First-principles data

formula  space group  functional  result
Cs3Y2I9  P63/mmc  r²SCAN+rVV10  shortest Y–I bond length 2.91 Å; shortest Cs–I bond length 4.09 Å
Mg5Pd4Ga  P4/mmm  r2SCAN  shortest Mg–Pd bond length 2.72 Å; shortest Mg–Ga bond length 2.86 Å
Sc5Sb2As2  Cmce  r2SCAN  shortest Sc–As bond length 2.74 Å; shortest Sc–Sb bond length 2.87 Å
CaMgMo2O8  I-4m2  r2SCAN  shortest Mo–O bond length 1.76 Å; shortest Mg–O bond length 2.20 Å; shortest Ca–O bond length 2.25 Å
YbPS3  P21/c  r2SCAN  shortest P–S bond length 2.02 Å; shortest Yb–S bond length 2.84 Å
Sr2MnPt3Ge4  P-4m2  r2SCAN  shortest Pt–Ge bond length 2.52 Å; shortest Mn–Ge bond length 2.57 Å; shortest Sr–Ge bond length 3.34 Å
NaBaCrH6  F-43m  r2SCAN  shortest Cr–H bond length 1.72 Å; shortest Ba–H bond length 2.77 Å; shortest Na–H bond length 2.77 Å
BaCrCuAs2  I-4m2  r2SCAN  shortest Cr–As bond length 2.47 Å; shortest Cu–As bond length 2.47 Å; shortest Ba–As bond length 3.47 Å
usovite-type Ba2CaCoFe2F14  -  r²SCAN+U  shortest Fe–F bond length 1.91 Å; shortest Co–F bond length 1.98 Å; shortest Ca–F bond length 2.23 Å; shortest Ba–F bond length 2.66 Å
Ti2Cu  Cmcm  r2SCAN  shortest Ti–Cu bond length 2.62 Å; Ti–Ti nearest-neighbor distance 2.78 Å
C11H15ClN2O3S  P-1  r²SCAN+rVV10  shortest C–Cl bond length 1.82 Å
Sr3Ga4Al2  C2/m  r2SCAN  Ga–Ga nearest-neighbor distance 2.62 Å; shortest Ga–Al bond length 2.64 Å; shortest Sr–Ga bond length 3.19 Å
CsScGe2Br8  P-3  r²SCAN+rVV10  shortest Ge–Br bond length 2.42 Å; shortest Sc–Br bond length 2.64 Å; shortest Cs–Br bond length 3.68 Å
KAuI4  P21/c  r²SCAN+rVV10  shortest Au–I bond length 2.65 Å; shortest K–I bond length 3.54 Å
BaSrMg2In2  P-3m1  r2SCAN  shortest Mg–In bond length 3.01 Å; shortest Sr–Mg bond length 3.44 Å; shortest Ba–In bond length 3.86 Å
ZrVO4F  C2/m  r2SCAN  shortest V–O bond length 1.67 Å; shortest Zr–F bond length 2.08 Å; shortest Zr–O bond length 2.08 Å
La12Ni6Au  Im-3  r2SCAN  Ni–Ni nearest-neighbor distance 2.58 Å; shortest La–Ni bond length 2.74 Å; shortest La–Au bond length 3.60 Å
Mg4Pd2Ga5  P2/m  r2SCAN  shortest Pd–Ga bond length 2.56 Å; Ga–Ga nearest-neighbor distance 2.68 Å; shortest Mg–Pd bond length 2.69 Å
Li4V3(CO3)6  P-1  r²SCAN+U  shortest C–O bond length 1.26 Å; shortest Li–O bond length 1.89 Å; shortest V–O bond length 2.02 Å
Fr3ScS3  C2/m  r²SCAN+rVV10  shortest Sc–S bond length 2.40 Å; shortest Fr–S bond length 3.44 Å
CaY3Si8  P-4m2  r2SCAN  Si–Si nearest-neighbor distance 2.28 Å; shortest Y–Si bond length 3.02 Å; shortest Ca–Si bond length 3.04 Å
La6As4P  Cmcm  r²SCAN+rVV10  shortest La–As bond length 2.95 Å; shortest La–P bond length 3.00 Å
Ti2NbC3  Pnma  r2SCAN  shortest Ti–C bond length 2.15 Å; shortest Nb–C bond length 2.18 Å
Y6As5S  C2/m  r2SCAN  shortest Y–As bond length 2.88 Å; shortest Y–S bond length 2.89 Å
La6IrAg2  P21/c  r2SCAN  shortest La–Ir bond length 2.81 Å; shortest La–Ag bond length 3.13 Å
ScAlO3  R-3  r2SCAN  shortest Al–O bond length 1.89 Å; shortest Sc–O bond length 2.03 Å
La5Ni2Ge5  C2/m  r2SCAN  shortest Ni–Ge bond length 2.40 Å; Ge–Ge nearest-neighbor distance 2.73 Å; shortest La–Ni bond length 3.05 Å; shortest La–Ge bond length 3.11 Å
BaNi9As5  P63/mmc  r2SCAN  shortest Ni–As bond length 2.24 Å; shortest Ba–As bond length 3.44 Å
V5Mn6Ge  Cmmm  r2SCAN  shortest V–Mn bond length 2.57 Å; shortest Mn–Ge bond length 2.62 Å
Ba6IrO  P-31m  r²SCAN+rVV10  shortest Ba–O bond length 2.80 Å; shortest Ba–Ir bond length 2.96 Å
C13H11NO3S  P-1  r²SCAN+rVV10  shortest H–N bond length 1.02 Å; shortest C–H bond length 1.08 Å; shortest C–O bond length 1.22 Å; C–C nearest-neighbor distance 1.39 Å; shortest O–S bond length 1.43 Å
Ag3Zn3In  P63/m  r2SCAN  Zn–Zn nearest-neighbor distance 2.70 Å; shortest Ag–Zn bond length 2.71 Å; shortest Ag–In bond length 2.89 Å